Simulation summary

crystal  system  method  remark  result
amorphous In-Ga-Zn oxide (In:Ga:Zn = 3:1:1)  O atom (bonded to 2 In and 1 Ga; 3.23 Å from the defect) at an O vacancy with one H 3.6 Å away (charge -1; as H on metal; the missing O was bonded to 3 In; the metals nearest to the vacant site are Ga at 1.7 Å, In at 1.7 Å, In at 2.3 Å, In at 3.1 Å and In at 3.1 Å)  LAK on r2SCAN geometries  such values missed their lab check; a learned potential made the glass; it may ionize in a larger cell; metals trap two of the electrons, and in HSE06 such forms are almost never as stable as charge +1  oxygen-17 quadrupolar coupling C_Q 5.58 MHz
Ga-Zn-O in the amorphous phase (Ga:Zn at. ratio 1:1)  O atom (bonded to 2 Ga and 1 Zn; 3.26 Å from the defect) at an O vacancy (charge 0; the missing O was bonded to 2 Ga and 1 Zn; nearest metals Ga at 1.4 Å, Zn at 1.9 Å, Ga at 2.0 Å, Ga at 3.3 Å and Ga at 3.4 Å)  HSE06 on r2SCAN geometries  such values missed their lab check; a learned potential made the glass  oxygen-17 quadrupolar coupling C_Q 5.16 MHz
Ga-Zn-O in the amorphous phase (Ga:Zn at. ratio 1:5)  O atom (bonded to 1 Ga and 3 Zn; 3.68 Å from the defect) at an O vacancy holding one H (charge +1; as H on metal; the missing O was bonded to 1 Ga and 3 Zn; nearest metals Ga at 1.7 Å, Zn at 2.0 Å, Zn at 2.3 Å, Zn at 2.4 Å and Zn at 3.4 Å)  DFT-r2SCAN  such values missed their lab check; a learned potential made the glass  oxygen-17 quadrupolar coupling C_Q 2.00 MHz; η (EFG) 0.37
amorphous In-Ga-Zn oxide (In:Ga:Zn = 1:3:6)  O atom (bonded to 2 Ga and 2 Zn at 1.85 to 2.25 Å), defect-free, quenched sample 8  DFT-r2SCAN  such values missed their lab check; a learned potential made the glass  oxygen-17 quadrupolar coupling C_Q -2.41 MHz; η (EFG) 0.62